First-principles data

Calculations on LuOCl (lutetium oxychloride) (space group P4/nmm) with r²SCAN, of the electrons alone, at long wavelengths yield a refractive index n of 1.946 and a birefringence Δn of 0.132.
With r²SCAN, of the electrons alone, at long wavelengths, we obtain for beta-sodium disulfide (space group P63/mmc) a refractive index n of 1.932 and a birefringence Δn of 0.364.
Calculations on LiRaF3 (space group P63/mmc) with r²SCAN, of the electrons alone, at long wavelengths yield a refractive index n of 1.594 and a birefringence Δn of 0.003.
Calculations on Sc2O2S (scandium oxysulfide) (space group P63/mmc) with r²SCAN, of the electrons alone, at long wavelengths yield a refractive index n of 2.410 and a birefringence Δn of 0.000.
With r²SCAN, of the electrons alone, at long wavelengths, we obtain for Rb2Ca2Si3O9 (space group Pc) a refractive index n of 1.579 and a birefringence Δn of 0.010.
With r²SCAN, of the electrons alone, at long wavelengths, we obtain for C3K2N3NaS3 (space group R3c) a refractive index n of 1.579 and a birefringence Δn of 0.153.
With r²SCAN, of the electrons alone, we obtain for RbS2Sb (space group C2/c) a refractive index n of 2.150.
With r²SCAN, of the electrons alone, at long wavelengths, we obtain for NaTe2O6 (space group P1) a refractive index n of 1.875 and a birefringence Δn of 0.442.
Calculations on ordered Hf0.5Ti0.5O2 (space group Cmm2) with r²SCAN, of the electrons alone, at long wavelengths yield a refractive index n of 2.278 and a birefringence Δn of 0.099. As measured, Hf0.5Ti0.5O2 (orthorhombic, Pbcn) has a refractive index of 2.08 (film, at 550 nm, as deposited, XPS Hf:Ti 0.48:0.52).
With r²SCAN, of the electrons alone, at long wavelengths, we obtain for LiICl4 (lithium tetrachloroiodate) (space group P-1) a refractive index n of 1.980 and a birefringence Δn of 0.545.
With r²SCAN, of the electrons alone, at long wavelengths, we obtain for Cs2W2O7 (cesium ditungstate) (space group Cmce) a refractive index n of 1.718 and a birefringence Δn of 0.131.
Calculations on O4SnTi (space group I-4m2) with r²SCAN, of the electrons alone, at long wavelengths yield a refractive index n of 2.199 and a birefringence Δn of 0.061.
Calculations on C2Cs2Pd (space group P-3m1) with r²SCAN, of the electrons alone yield a refractive index n of 2.192 and a birefringence Δn of 0.715.
With r²SCAN, of the electrons alone, at long wavelengths, we obtain for F6Rb3Tl (space group R-3) a refractive index n of 1.453 and a birefringence Δn of 0.004.
Calculations on MoO6Rb2Se (space group Pnma) with r²SCAN, of the electrons alone, at long wavelengths yield a refractive index n of 1.744 and a birefringence Δn of 0.103.
With r²SCAN, of the electrons alone, at long wavelengths, we obtain for KReO4 (space group I41/amd) a refractive index n of 1.534 and a birefringence Δn of 0.016. In experiments on KReO4 (tetragonal, I41/a), the refractive index is 1.643 (at 589 nm).
With r²SCAN, of the electrons alone, at long wavelengths, we obtain for CaGeO3 (space group R-3c) a refractive index n of 2.013 and a birefringence Δn of 0.025.
With r²SCAN, of the electrons alone, at long wavelengths, we obtain for Cs2Pb2Si4O11 (space group C2) a refractive index n of 1.685 and a birefringence Δn of 0.061.
Calculations on gamma′-vanadium(V) oxide (space group Pnma) with r²SCAN, of the electrons alone, at long wavelengths yield a refractive index n of 2.333 and a birefringence Δn of 0.594. Experiment gives V2O5 (Pmmn) a refractive index of 2.42.
Calculations on NaO4VZn (space group I-4) with r²SCAN, of the electrons alone, at long wavelengths yield a refractive index n of 1.750 and a birefringence Δn of 0.050.
With r²SCAN, of the electrons alone, at long wavelengths, we obtain for Li2Mo2O7 (lithium dimolybdate) (space group C2/m) a refractive index n of 1.886 and a birefringence Δn of 0.278.
With r²SCAN, of the electrons alone, we obtain for pyrochlore silver antimonate a refractive index n of 2.061 and a birefringence Δn of 0.000.
With r²SCAN, of the electrons alone, at long wavelengths, we obtain for CsTlMoO4 (space group I-4) a refractive index n of 1.729 and a birefringence Δn of 0.022.
With r²SCAN, of the electrons alone, at long wavelengths, we obtain for GeO8Zr3 (space group I-42m) a refractive index n of 2.188 and a birefringence Δn of 0.086.